monoclinic IGZO [P2/m, monoclinic], Zn vacancy defect neighboring an O vacancy defect, Ga/Zn row ordering, +1 charge state, spin-1/2, at the oxygen site with 2 Ga and 2 Zn neighbors at 1.99 Å on average, near-C1 symmetry by PBEsol on HSE06 geometries -> total net spin on gallium atoms -0.01 electrons, total net spin on indium atoms -0.01 electrons, total net spin on oxygen atoms 0.97 electrons, total net spin on zinc atoms 0.05 electrons
face-centered cubic gold, substitutional Mg by DFT-PBEsol (remark: this method missed its lab check) -> relaxation volume -0.4 Å3, formation energy sensitivity to equibiaxial tensile strain in the (111) plane, ∂E$_{form}$/∂ε 3 meV/%, strain coefficient of the formation energy for uniaxial stress along [100], tension positive 0 meV/%
H-saturated Si(100)-(2×1) dimer surface, one H per dimer atom, reaction Si-H* + SiHCl3 → Si-SiHCl2* + HCl (ligand exchange on a hydrogen-ended surface), A = 1.18 nm² per surface cell by r2SCAN+rVV10 -> R(H-Cl) in the transition-state geometry, new bond 1.89 Å, d(Si–Si) at the TS (bond formed) 2.70 Å, TS bond length of the Si–H bond that is cleaved 1.74 Å, TS bond length of the Si–Cl bond that is cleaved 2.82 Å, lower bound on the TS imaginary frequency 536 cm⁻¹
Ni3Sn-type Mg$_{3}$Cd, r2SCAN lattice parameters and atomic positions by PBEsol + Boltzmann transport with a constant relaxation time (remark: the same calculation in r2SCAN missed its lab check on Hall coefficients for a constant mean free path) -> low-field Hall coefficient R$_{0}$ for H ∥ a at T = 295 K 1.89 ×10⁻¹⁰ m³/C, low-field ordinary R$_{H}$ (295 K, H ∥ c) 1.81 ×10⁻¹⁰ m³/C, direction-averaged ordinary low-field Hall coefficient R$_{H}$ at 295 K (negative for electrons) 1.86 ×10⁻¹⁰ m³/C
rhombohedral lithium niobate [R3c, rhombohedral], LiNbO$_{3}$-type, (0001)[2$\bar{1}$$\bar{1}$0] shear, other stress components relaxed by DFT (r2SCAN) -> lowest zone-center optical phonon frequency at 14% shear strain (negative if imaginary) 3.93 THz
gas-phase dissociative ionization e⁻ + MeNH2 → CH3 + NH2⁺ + 2 e⁻, parent molecule: methylamine by B2GP-PLYP-D3(BJ)//ωB97X-D3(BJ) (remark: this method's mean absolute error is over its lab check's limit) -> thermodynamic threshold energy at 0 K 14.54 eV
amorphous HfO$_{2}$ film with Ti$_{3}$AlC(001) top and bottom electrodes, Al atom (bonded to 7 Ti at 2.64 to 2.84 Å, 1 Al at 2.83 Å and 1 Hf at 3.12 Å; bonded to the added Al; in the electrode's outer plane) at Al on Ti's site (in the electrode's outer plane) in a stack by PBEsol ΔSCF on r2SCAN geometries (remark: atoms' shifts narrowly missed their lab check; one small model of the interface; the stack's own moments are left out; the frozen core made Al's shifts 12% off in test molecules) -> change in the same atom's Al 2p binding energy on introducing the defect 0.09 eV, Al 2p core-level shift in the initial-state approximation, with respect to the same atom in the absence of the defect 0.09 eV, final-state term of ΔE$_{B}$(Al 2p) relative to the same atom in the defect-free model 0.00 eV
CNH adsorbed on Ni/Si-terminated NiSi(111) by rev-vdW-DF2 (remark: this method missed its lab check) -> formation energy E$_{f}$ with respect to gaseous CH$_{4}$, NH$_{3}$ and H$_{2}$ 1.71 eV